Computed values

Nb$_2$Ru in P-3m1, no. 164 by DFT-r2SCAN => lattice parameter a 4.527 Å, unit-cell edge length c 5.531 Å, calculated density 9.706 g/cm3, mean nearest-neighbor separation 2.748 Å, minimum nearest-neighbour distance 2.740 Å
WMo$_8$ in I4/mmm, no. 139, (100)-oriented surface, 9.4 Å thin film by DFT-r2SCAN => E$_{surf}$ 3.46 J/m2
Al$_2$Se$_5$ in Cc, no. 9 by HSE06+D3 => mean Al–neighbor distance (4 nearest neighbors) 2.417 Å
Ca$_2$Sc$_3$InO$_8$ in Cm, no. 8 by evGW@r²SCAN => calculated bandgap 6.22 eV